Calculated properties

SrCaTi2O6 (Fm-3m) / rigid-ion Morse (force field) / bulk modulus 173 GPa
Sn2GeSi9 (Cm) / PET-OMat-S (machine-learned potential) / bulk modulus 72 GPa
ordered Al0.75Ga0.25Sb0.5As0.5 (Fmm2) / DFT (PBE) / bulk modulus 56 GPa
Sc2GaN3 (Immm) / PET-OMat-S (machine-learned potential) / bulk modulus 194 GPa
PdPtNi2Ge2Si2 (Pm) / PET-OMat-S (machine-learned potential) / bulk modulus 142 GPa
ordered Al0.5Ga0.5As0.25P0.25Sb0.5 (Pm) / PET-OMat-S (machine-learned potential) / bulk modulus 55 GPa
ordered Ge1.5Sn0.5SiN4 (Pm) / PET-MAD-S 1.6 (machine-learned potential) / bulk modulus 187 GPa
TiVGe2Si2 (F222) / PET-MAD-S 1.6 (machine-learned potential) / bulk modulus 138 GPa